Calculated properties

AgSeO3 [P21/m]
functional: DFT-PBEsol
remark: doubtful
hole mass (harmonic mean over directions): 2.870 m_e

Hg6S2SeTe3 [P3m1]
functional: DFT-PBEsol
shear modulus (Hill average): 13.61 GPa
Young's modulus (Hill average): 37.23 GPa
elastic constant C11: 69.13 GPa
elastic constant C12: 36.52 GPa
elastic constant C13: 33.01 GPa
elastic constant C33: 78.79 GPa

BaCu2SiSe2Te2 [C2]
functional: hybrid DFT (HSE06)
volume: 28 Å³/atom

CsAgSnCl6 [P312]
functional: DFT (LDA)
bulk modulus: 19 GPa

CdHgS2 [Pmc21], keeping the MgHgS2 lattice
functional: r2SCANh
computed band gap: 1.4 eV

PbSn4Se5 [R-3m]
functional: DFT-PBEsol
computed band gap: 0.0 eV

Ta2Hf2MoP5 [P-6m2], keeping the Ta2Nb2MoP5 lattice
functional: hybrid DFT (HSE06)
density of states within about 0.2 eV of the Fermi level: 0.456 states/eV per atom

CsKAg2O4 [C2], (001) plane strained biaxially by -1%
functional: DFT-PBEsol
volume: 22 Å³/atom